Simulation summary

HSE06 predicts that O-deficient site (V_O) with added S close to the a-Al2O3/a-In3GaZn2O8 interface (z = 0.4 Å into amorphous Al2O3, with z = 0 at interface 1) (remark: one site in one model; this method missed its lab check) has an isotropic S-33 hyperfine coupling of the atom with the most spin (charge state +1) of 19.0 MHz.

HSE06 gives O-deficient site (V_O) with added S close to the a-Al2O3/a-InGa3Zn2O8 interface (z = 0.7 Å into amorphous Al2O3, with z = 0 at interface 1) (remark: one site in one model; this method missed its lab check) an isotropic S-33 hyperfine coupling of the atom with the most spin (charge state +1) of 38.2 MHz.

HSE06 gives O-deficient site (V_O) with added S close to the a-HfO2/a-In3GaZn2O8 interface (z = 0.1 Å into amorphous HfO2, with z = 0 at interface 1) (remark: one site in one model; this method missed its lab check) an isotropic S-33 hyperfine coupling of the atom with the most spin (charge state +3) of 43.5 MHz.